Task: estimate the DFT (PBEsol) result for a S substitutional on N (S<sub>N</sub>) in Sr<sub>2</sub>CN<sub>2</sub>Cl<sub>2</sub> (space group #12) (12.5% S doping).
Answer: net spin magnetic moment per cell 1 μ_B and largest single-site spin moment (m<sub>max</sub>) 0.192 μ_B

Task: estimate the r2SCAN+rVV10 result for Bi substituting for Sn (site 2 of 2) in Sn3GeO8 (space group Immm) (1 in 6) (remark: doubtful).
Answer: net spin magnetic moment per cell 0.111 μ_B and largest single-site spin moment (m<sub>max</sub>) 0.019 μ_B

Q: What does DFT (PBEsol) give for a neutral vacancy on the Hf sublattice (V<sub>Hf</sub>) (site 2 of 2) in ordered Hf<sub>0.75</sub>Zr<sub>0.25</sub>O<sub>2</sub> (space group #121) (24-atom supercell) (remark: doubtful: the moment doesn't fit the electron count, so bands are partly filled on this k-mesh)?
A: The net spin magnetic moment per cell is 1.895 μ_B and the largest single-site spin moment (m<sub>max</sub>) is 0.416 μ_B.

Q: What does r2SCAN meta-GGA give for a N substitutional on O (N<sub>O</sub>) (next to 3 Al) in ScIn<sub>2</sub>AlO<sub>6</sub> (space group #187) (1 out of 18)?
A: The net spin magnetic moment per cell is 1 μ_B and the largest single-site spin moment (m<sub>max</sub>) is 0.649 μ_B.